Calculated properties

Pb3ZnSeTe3 in Amm2, No. 38; r²SCAN+rVV10; calculated band gap 1.0 eV
InB3N4 in P-43m, No. 215, +2% biaxial strain in the (111) plane; GFN1-xTB (tight binding); calculated band gap 3.4 eV
InGaBAlP4 in Pm, No. 6, -1.2% uniaxial strain along [001]; RS-DDH; calculated band gap 1.2 eV
TaMn4Ru in F-43m, No. 216; HSE06; calculated band gap 0.0 eV
Be3ZnSe4 in P-43m, No. 215, +0.5% biaxial strain in the (110) plane; HSE06; calculated band gap 3.6 eV
Cs2BiOF5 in I4mm, No. 107; HSE06; calculated band gap 3.6 eV
Zr4Te3Se5 in Cm, No. 8; r²SCAN+D3(BJ); calculated band gap 0.0 eV
AuPd3In2 in Amm2, No. 38; r²SCAN; calculated band gap 0.0 eV
HfPtHg in P21/m; HSE06; calculated band gap 0.0 eV
CuBiS2 in Pnma, -1.6% uniaxial strain along [001]; SOGGA; calculated band gap 0.4 eV; vs measured: unstrained CuBiS2 (Pnma): band gap 1.65 eV
Ca2NH in R3m; HSE06; calculated band gap 3.0 eV
ZnMg3S3Se in R3m, No. 160; sX-LDA; calculated band gap 2.9 eV
AlBr2I in Cmcm, No. 63; PBEsol; calculated band gap 0.8 eV
Mg2ScCu3 in P4/mmm, on the lattice of Mg2ScPd3; HSE06; calculated band gap 0.0 eV
Cs2MgPbS4 in I-42m, No. 121; DD-r²SCANH; calculated band gap 3.4 eV
NbPtAl2 in P4/mmm, No. 123, +0.75% uniaxial strain along [001]; r²SCAN; calculated band gap 0.0 eV